Computed values

formula & space group & system & theory & remark & result \\
\hline
α-AlF3(01-12) with one added AlF3 unit & - & ligand transfer F* + TiCl4 → Cl* + TiFCl3, which hands Cl to the added Al atom (originally bonded to 5 F; already with 2 Cl in place of as many F), 1.92 nm² cell & HSE06-D3(BJ)//r²SCAN+rVV10 & r2SCAN+rVV10 missed its lab check on barriers; a higher saddle may lie on the way; a lower path may exist; other bonds change too; the barrier may be largely the molecule's release from another site & Ea from the adsorbed state 0.82 eV; ETS relative to the separated reactants -0.76 eV; reverse barrier height referenced to the adsorbed products 0.45 eV \\
C_O defect near the interface between amorphous Al2O3 and the amorphous InGaZn4O7 beneath it & - & a-InGaZn4O7 side of interface 1, d = 1.9 Å & HISS & one site in one model; a metastable level in HSE06; the glass itself may hold the carrier; includes a wider rearrangement of the stack; the same calculation in HSE06 missed its lab check & thermodynamic transition level ε(+4/+3) relative to the valence band maximum of amorphous InGaZn4O7 2.79 eV; thermodynamic transition level ε(+3/+2) relative to the valence band maximum of amorphous InGaZn4O7 2.78 eV; thermodynamic transition level ε(+2/+1) relative to the valence band maximum of amorphous InGaZn4O7 3.27 eV; thermodynamic transition level ε(+1/0) relative to the valence band maximum of amorphous InGaZn4O7 2.58 eV; thermodynamic transition level ε(-1/-2) relative to the valence band maximum of amorphous InGaZn4O7 2.89 eV \\
θ-Al2O3 & C2/m & N on O's site next to a vacancy of Al, charge 0, spin 1, on the Al site with 4 O at a mean 1.77 Å and the O site with 3 Al at a mean 1.83 Å, about Cs symmetry, nucleus: Al with 6 O at 1.84 to 2.02 Å, 2.64 Å from the atom with the most spin, mean of 2 alike & PBEsol on HSE06 geometries & the isotropic part lacks core polarization & ²⁷Al Fermi contact coupling A_iso 27.8 MHz; ²⁷Al dipolar hyperfine coupling b (A∥ = a_iso + 2b) 2.45 MHz \\
C & Fd-3m & Ni on C's site, charge 0, spin 1, about C3v symmetry, nucleus: C with 4 C at 1.51 to 1.55 Å, 2.61 Å from the atom with the most spin, mean of 3 alike & r²SCAN on HSE06 geometries & in a test radical the isotropic part was over 25% off the all-electron value & ¹³C Fermi contact term a 4.08 MHz; b(¹³C) (where A∥ = a + 2b) 0.89 MHz \\
metathesis reaction WH2Cl4 + SiH4 → WH3Cl3 + SiH3Cl in the gas phase & - & - & ωB97X-D3(BJ) & - & entropy of activation at 298 K and 1 bar (singlet pathway, from separated reactants) -161.7 J/(mol K); zero-point vibrational energy contribution to the enthalpy of activation from separated reactants along the singlet path 11.7 kJ mol⁻¹ \\
monoclinic HfO2 & P21/c, no. 14 & nearest-neighbor Ti_Hf–H_i pair, net spin moment: 1 μB for charge 0, 0 μB for charge -1, metastable defect configuration for charge 0 & HSE06 & one charge is never the lowest (negative U); a lower electronic state was found; such values missed their lab check & Franck–Condon energy EFC in final charge state 0, from the ground-state geometry of initial charge state -1 3.23 eV; Franck–Condon energy EFC in final charge state -1, from the ground-state geometry of initial charge state 0 2.35 eV \\
V_O near the orthorhombic HfO2(100)/amorphous SiO2 interface & - & at a depth of 2.1 Å in amorphous SiO2 from interface 2, 2-fold coordinated by Si & HISS & one site in one model; not converged with the cell's size; the same calculation in HSE06 missed its lab check & effective Hubbard correlation energy U of the defect at charge +1 -1.89 eV \\
dissociation of adsorbed Cu(hfac)(cod) into adsorbed Cu(cyclo[CH2CH2CHCHCH2CHCHCH])(hfac) and adsorbed H on Al-terminated θ-CuAl2(001) carrying 3.8 preadsorbed C2H5 per nm² & - & 1.83 nm² cell, cod: 1,5-cyclooctadiene, hfac: hexafluoroacetylacetonate & harmonic transition-state theory on RPBE//rev-vdW-DF2 & the layer rearranges into a higher form than its reference, and a lower one may exist; an adsorbed state may be short-lived; it may split as it lands; the surface itself rearranges; may be too fast, as any rise to the separated fragments isn't counted; the reactant is unbound in this method, so this means little & log10(k1/s⁻¹), forward step, T = 200 °C 0.0; log10(k1/s⁻¹), forward step, T = 300 °C 2.3; log10(k1/s⁻¹), forward step, T = 400 °C 4.0 \\
SiO2(101) (α-cristobalite, 4.9 single silanols/nm²) & - & reaction O-H* + SnEt4 → O-SnEt3* + C2H6 (first ligand exchange), in-plane supercell area of 1.63 nm² & HSE06-D3(BJ)//r²SCAN+rVV10 with a ωB97M-V cluster correction & r2SCAN+rVV10 missed its lab check on barriers & activation energy Ea measured from the adsorbed state 1.21 eV; energy of the transition state with respect to the infinitely separated reactants 0.46 eV; reverse activation barrier Ea,r with respect to the adsorbed products 2.28 eV; largest energy rise from any state to any later state along the reaction coordinate, including product desorption 1.21 eV \\
NiSi (MnP prototype), (011) twin boundary, B interstitial & - & A = 0.66 nm² per solute & RPBE & not checked against measurements & Rice-Wang embrittlement energy per solute atom, signed negative for embrittlers and positive for cohesion enhancers, solute not redistributed after cleavage -0.77 eV \\
atomic Zr adsorbed on Al-terminated D023-ZrAl3(110) & - & - & r²SCAN+rVV10//rev-vdW-DF2 & the same calculation in rev-vdW-DF2 missed its lab check & formation energy referenced to solid Zr 0.43 eV \\
AlSb (F-43m) with C on 3.12% of the Sb sites (5.4×10²⁰ cm⁻³) & - & periodic array of neutral dopants, at the undoped r2SCAN+rVV10 lattice, no spin-orbit coupling & HSE06 on r²SCAN geometries & not checked against measurements & ratio of doped to pristine band group velocity at the Fermi level, with supercell folding corrected for 0.99; spectral weight of the unfolded band at the Fermi surface 86 %; C character of the band at the Fermi surface 0.4 %; contribution of the replaced host atom to the band at the Fermi surface before doping 2.7 % \\
aqueous complexation reaction [Ce(H2O)8]³⁺ + C2H4NO2⁻ = [Ce(C2H4NO2)(H2O)6]²⁺ + 2 H2O & - & ligand, in any protonation state: acetohydroxamate & ωB97M-V/SMD//B3LYP-D4 with 12 explicit outer waters & this method missed its lab check; the method's mean absolute error on like measurements is 2.5 log units & lg K for complex formation at 25 °C 6.9; standard Gibbs free energy change for the reaction at 25 °C -39.5 kJ mol⁻¹ \\
adsorbed W monomer on a pseudomorphic Mo double layer on Ta(110) & - & - & RPBE & not checked against measurements; the added element's arrangement is assumed & lowest hopping diffusion barrier 0.786 eV \\
CoAl & Pm-3m, no. 221 & uniaxial strain εzz, z ⊥ (100), εxx = εyy = εxy = 0 & r2SCAN & run without spin, though a magnetic state lies lower at the highest stress; past the first instability in r2SCAN & energy relative to the unstrained structure at 48% tensile strain 999.0 meV per atom; energy relative to the unstrained structure at 51% tensile strain 1085.0 meV per atom; energy relative to the unstrained structure at 54% tensile strain 1171.9 meV per atom; energy relative to the unstrained structure at 57% tensile strain 1259.2 meV per atom; energy relative to the unstrained structure at 60% tensile strain 1346.4 meV per atom; energy relative to the unstrained structure at 63% tensile strain 1433.3 meV per atom \\
clean InP(110) & - & band of the symmetric C-H stretch of CH3 bonded to Si (3 modes per cell) at the reacting site after the step SiMe3(NMe2) → SiMe3* + NMe2*, in-plane cell area of 1.5 nm² & r²SCAN+rVV10 & the product may have lower forms & harmonic frequency ω of the band's lowest-frequency mode 2976 cm⁻¹; highest harmonic frequency in the band 3007 cm⁻¹ \\